Simulation summary

With rigid-ion Morse (force field), we obtain for ordered Mg<sub>0.75</sub>Zn<sub>0.25</sub>O (Pmmm) (-3% uniaxial strain along [010]) a cell volume per atom of 9.3 Å^3/atom. With HSE, we obtain for Ca2GaSn (P4/mmm) a cell volume per atom of 27.0 Å^3/atom. Calculations on SiGeS4 (P21) with PBE0 yield a calculated bandgap of 4.38 eV. Calculations on ordered Mg<sub>0.2</sub>Zn<sub>0.8</sub>S<sub>0.8</sub>Se<sub>0.2</sub> (R3m) (+2% biaxial strain in the (0001) plane) with GGA-PBEsol yield a cell volume per atom of 21.0 Å^3/atom. With SOGGA11, we obtain for Na3ClF2 (P-3m1) an orientationally averaged effective hole mass (harmonic average) of 1.907 mₑ, a G<sub>VRH</sub> of 15.59 GPa, a Young's modulus (Voigt–Reuss–Hill average) of 39.30 GPa, a C11 of 47.86 GPa and a C12 of 18.12 GPa. With LDA, we obtain for MgZn7S4O4 (Cm) a cell volume per atom of 14.9 Å^3/atom. Calculations on Hf2 Mo1 N4 Zr1 (Pmmm) with r2SCAN+D3(BJ) yield a density of states within about 0.2 eV of the Fermi energy of 0.374 states/eV per atom. With HSE, we obtain for ordered CuScS<sub>0.5</sub>Te<sub>1.5</sub> (C2) (+1.5% biaxial strain in the (100) plane, other dimensions held) a calculated E<sub>g</sub>^dir of 1.175 eV, an energy difference ΔE with respect to the unstrained lattice of 3.772 meV atom⁻¹ and an average in-plane stress (σ<sub>xx</sub> + σ<sub>yy</sub>)/2 (tensile > 0) of 1.630 GPa. Calculations on ordered Cs<sub>0.25</sub>Rb<sub>0.25</sub>Li<sub>0.5</sub>Br<sub>0.25</sub>Cl<sub>0.75</sub> (Cm) with GGA-PBEsol yield a frequency of the lowest Γ-point optical mode (negative values denote imaginary frequencies) of 32.30 1/cm. With r2SCAN-L, we obtain for GeSi3 (P-4m2) (+1.6% uniaxial strain along [100]) an energy difference ΔE with respect to the unstrained lattice of 2.819 meV atom⁻¹ and a σ<sub>uniaxial</sub> (tensile > 0) of 2.579 GPa. Calculations on Mo1 Si4 Ta1 Ti2 (Pmm2) with r²SCAN yield an enthalpy of formation of -0.34 eV per atom. With PET-MAD-S 1.6+D3(BJ) (machine-learned potential), we obtain for H1 Mg1 P1 Ra1 (P3m1) (+1% biaxial strain in the (0001) plane) (remark: without LO-TO splitting) a highest Γ-point phonon frequency of 1026 1/cm. Calculations on Cu2TlAlS4 (I-42m) with r2SCAN+rVV10 yield a cell volume per atom of 19.9 Å^3/atom. Calculations on Ga1 La1 Zn1 (Ima2) (on the lattice of LaZnAl) with r²SCAN yield an average nearest-neighbor distance of 2.797 Å and a ⟨d<sub>NN</sub>⟩ (Ga site, 4-fold coordination) of 2.770 Å. Calculations on Ge1 Hf2 O8 Pb1 (Cmmm) with GGA-PBEsol yield a K<sub>0</sub> of 199 GPa. Calculations on As1 Ca1 Ge1 Ru2 (I4mm) with PET-OMat-S (machine-learned potential) yield a G<sub>VRH</sub> of 57.17 GPa, a Young's modulus (Voigt–Reuss–Hill average) of 144.7 GPa, a C11 of 210.6 GPa, a C12 of 73.86 GPa, a C13 of 59.82 GPa and a C33 of 138.9 GPa. With GGA-PBEsol, we obtain for Br1 H2 I3 Tl2 (Fmm2) (-1% biaxial strain in the (001) plane) a frequency of the lowest Γ-point optical mode (negative values denote imaginary frequencies) of 19.76 1/cm. Calculations on HfZr2O6 (Cm) with MACE-MPA-0 (machine-learned potential) yield a frequency of the lowest Γ-point optical mode (negative values denote imaginary frequencies) of 102.2 1/cm. With HSE, we obtain for CdGaSn2 (P4/mmm) (on the lattice of InGaSn2) a calculated bandgap of 0.00 eV. With MEAM (force field), we obtain for MnFeNi4 (Pmmm) (remark: doubtful: it relaxed to a cell whose proportions differ from the given one's by over 8%) a highest Γ-point phonon frequency of the simulation cell of 295.7 1/cm. With r2SCAN+rVV10, we obtain for Ni5 Ta1 (Cmmm) (-1.5% biaxial strain in the (001) plane) a cell volume per atom of 11.2 Å^3/atom. Calculations on ordered In<sub>0.75</sub>Ga<sub>0.25</sub>P<sub>0.75</sub>As<sub>0.25</sub> (Pm) (at 4 GPa) with SCAN yield a calculated bandgap of 1.00 eV. Calculations on As2 Bi3 La6 Sb1 (C2/m) (at 6 GPa) with HSE yield a density of states within about 0.4 eV of the Fermi energy of 0.121 states/eV per atom. With r²SCAN, we obtain for ordered Sn<sub>0.2</sub>Ge<sub>0.8</sub>Se<sub>0.8</sub>Te<sub>0.2</sub> (R3m) (+1.5% biaxial strain in the (0001) plane) a frequency of the lowest Γ-point optical mode (negative values denote imaginary frequencies) of 32.24 1/cm.